First-principles data

BaCoS2O8 (C2/m) by PBEsol+SOC (remark: doubtful: the run may have ended in a false, metastable or unconverged electronic or spin state) → maximum absolute m$_{orb}$ over all atomic sites 0.194 μ_B